compound	symmetry	observed	method	formation energy from the elements [eV per atom]
SrB6	No. 221	formation enthalpy -50.4 kcal/mol (298 K)	optB86b-vdW	-0.5
KAsSe2	No. 9	-	optB86b-vdW	-0.6